Within PBEsol on HSE06 geometries, Ru at an interstitial site in wurtzite GaN (P63mc) (charge +1, spin 1/2, about Cs symmetry, nucleus: Ga with 4 N at 1.93 to 1.95 Å, 3.93 Å from the atom with the most spin) (remark: this charge is never the stable one) is found to have a CQ(⁶⁹Ga) of -5.63 MHz and a spin density integrated over the atom's Voronoi cell of 0.013 electrons.